cubic ZrNb₃ (space group Fm3̄m, #225) by DFT (r2SCAN) -> computed band gap 0.00 eV [experiment: Zr0.25Nb0.75 (alloy): band gap = 0 eV (metallic, no gap)]